{"compound": "HfZrTi2N4", "space_group": "Pmm2", "method": "LDA (VWN)", "electronic density of states near the Fermi level (within about 0.2 eV) [states/eV per atom]": 0.288}
{"compound": "Ni2Cu2Al", "space_group": "I4/mmm", "system": "+2% biaxial strain in the (001) plane", "method": "PBEsol", "electronic density of states near the Fermi level (within about 0.2 eV) [states/eV per atom]": 0.484, "E(ε) − E(0) [meV atom⁻¹]": 2.590, "average of the two in-plane principal stresses (tension taken as positive) [GPa]": 1.700}
{"compound": "rhombohedral Ba2MgCu", "space_group": "R3m", "system": "on the lattice of Ba2MgPd", "method": "SG4", "electronic density of states near the Fermi level (within about 0.2 eV) [states/eV per atom]": 0.866, "mean Fermi velocity ⟨vF⟩ [10⁵ m/s]": 3.656}
{"compound": "AgCu3Pt2", "space_group": "P3m1", "method": "sX-LDA", "electronic density of states near the Fermi level (within about 0.2 eV) [states/eV per atom]": 0.256}
{"compound": "hexagonal LaPdSi", "space_group": "P-6m2", "method": "r²SCAN", "electronic density of states near the Fermi level (within about 0.2 eV) [states/eV per atom]": 0.689, "mean Fermi velocity ⟨vF⟩ [10⁵ m/s]": 4.118}
{"compound": "tetragonal Zr2AuAs4", "space_group": "P-4m2", "system": "on the lattice of Zr2CuAs4", "method": "r²SCAN", "electronic density of states near the Fermi level (within about 0.2 eV) [states/eV per atom]": 0.228}
{"compound": "tetragonal TiMo7", "space_group": "P4/mmm", "system": "-3% biaxial strain in the (001) plane", "method": "PBEsol", "electronic density of states near the Fermi level (within about 0.2 eV) [states/eV per atom]": 0.508, "E(ε) − E(0) [meV atom⁻¹]": 47.08, "average of the two in-plane principal stresses (tension taken as positive) [GPa]": -17.12}
{"compound": "cubic Pt7Ag", "space_group": "Fm-3m", "method": "MS2", "electronic density of states near the Fermi level (within about 0.2 eV) [states/eV per atom]": 1.250}
{"compound": "Nb6TaZn", "space_group": "I4/mmm", "method": "WC", "electronic density of states near the Fermi level (within about 0.2 eV) [states/eV per atom]": 1.221}
{"compound": "rhombohedral AgZn2Ga", "space_group": "R3m", "system": "+1.12% shear strain between [1-100] and [11-20]", "method": "HSE06", "electronic density of states near the Fermi level (within about 0.2 eV) [states/eV per atom]": 0.267, "mean Fermi velocity ⟨vF⟩ [10⁵ m/s]": 10.29, "E(ε) − E(0) [meV atom⁻¹]": 0.149, "σ_shear [GPa]": 0.266}
{"compound": "tetragonal CoNi2Ga", "space_group": "P4/mmm", "method": "WC", "electronic density of states near the Fermi level (within about 0.2 eV) [states/eV per atom]": 1.168, "mean Fermi velocity ⟨vF⟩ [10⁵ m/s]": 1.903, "DOS spin polarization near EF [%]": -76.08, "largest atomic spin magnetic moment [Bohr magnetons]": 1.335}
{"compound": "hexagonal Hf2InN", "space_group": "P63/mmc", "method": "HSE06", "electronic density of states near the Fermi level (within about 0.2 eV) [states/eV per atom]": 0.302}
{"compound": "trigonal Hf6O", "space_group": "P-31m", "method": "r2SCAN-L", "electronic density of states near the Fermi level (within about 0.2 eV) [states/eV per atom]": 0.507}
{"compound": "tetragonal YZr3", "space_group": "P4/mmm", "method": "HSE06", "electronic density of states near the Fermi level (within about 0.2 eV) [states/eV per atom]": 0.781, "mean Fermi velocity ⟨vF⟩ [10⁵ m/s]": 3.249}
{"compound": "B2 VRu", "system": "+2% biaxial strain in the (110) plane", "method": "GW (G0W0@PBE)", "electronic density of states near the Fermi level (within about 0.2 eV) [states/eV per atom]": 1.766, "mean Fermi velocity ⟨vF⟩ [10⁵ m/s]": 2.550}
{"compound": "beta-MgAgSb", "system": "+2.25% biaxial strain in the (100) plane, other dimensions held", "method": "HSE06", "electronic density of states near the Fermi level (within about 0.2 eV) [states/eV per atom]": 0.115, "E(ε) − E(0) [meV atom⁻¹]": 9.517, "average of the two in-plane principal stresses (tension taken as positive) [GPa]": 2.893}